DFT results

Al(111) with Pt on 1/4 of the lattice sites of the first layer was studied in r2SCAN+rVV10 (remark: the added element's arrangement is assumed), where its work function Φ equals 4.16 eV. the N1 Ti1 (335) surface [Fm-3m] (unreconstructed step vicinal to Ti-terminated (111), second-lowest-energy edge termination in PBEsol at midway chemical potentials, least-coordinated atom Ti with 3 neighbours, 0.33 excess N per step period relative to bulk and terraces) was studied in r2SCAN+rVV10 on rescaled PBEsol geometries (remark: not checked against measurements; run without spin, though a magnetic state lies lower), where its work function Φ equals 4.24 eV. Experiment gives N1 Ti1 (Fm-3m) a work function of 3.74 eV (approximate value).